First-principles data

r2SCAN+rVV10 on r2SCAN geometries predicts that an extra La atom in amorphous HfSiO4 (charge +3, mean over cells) (remark: not checked against measurements; a learned potential made the glass; a lower path may be missing; the glass settles at the lowest site, which raises the barrier) has a barrier to diffuse 10 Å from its lowest-energy site of 3.28 eV.
HSE06 on r2SCAN geometries predicts that Ga_i in amorphous Ta3N5 (charge +3, mean over cells) (remark: not checked against measurements; a learned potential made the glass; a lower path may be missing) has a barrier to diffuse 10 Å from its lowest-energy site of 3.29 eV.
r2SCAN+rVV10 on r2SCAN geometries gives an extra Ir atom in amorphous ZrO2 (charge +1, mean over cells) (remark: not checked against measurements; a learned potential made the glass; a saddle is unconfirmed) a barrier to diffuse 10 Å from its lowest-energy site of 3.40 eV.
HSE06 on r2SCAN geometries gives an extra Ge atom in amorphous La2O3 (charge +2, mean over cells) (remark: not checked against measurements; a learned potential made the glass; a saddle is unconfirmed; a lower path may be missing; the glass settles at the lowest site, which raises the barrier) a barrier to diffuse 10 Å from its lowest-energy site of 6.26 eV.
DFT (r2SCAN) gives an extra W atom in amorphous Si2N2O (charge 0, mean over cells) (remark: not checked against measurements; a learned potential made the glass; a lower path may be missing; the guest binds to a flaw of the glass in some cells) a barrier to diffuse 10 Å from its lowest-energy site of 4.08 eV.
DD-PBE0 on r2SCAN geometries predicts that an extra Ir atom in amorphous SiOCN with 11% H (charge 0, mean over cells) (remark: not checked against measurements; the glass is a bond-switching model; a lower path may be missing) has a barrier to diffuse 10 Å from its lowest-energy site of 3.35 eV.
PBEsol on r2SCAN geometries gives Y_i in amorphous HfO2 (charge +3, mean over cells) (remark: not checked against measurements; a learned potential made the glass; a lower path may be missing; the glass settles at the lowest site, which raises the barrier) a barrier to diffuse 10 Å from its lowest-energy site of 4.66 eV.
HSE06 on r2SCAN geometries predicts that amorphous BN (sp²-bonded) containing one interstitial Rh atom (charge +1, mean over cells) (remark: not checked against measurements; the glass is a bond-switching model; the guest binds to a flaw of the glass in some cells; a saddle is unconfirmed) has a barrier to diffuse 10 Å from its lowest-energy site of 2.82 eV.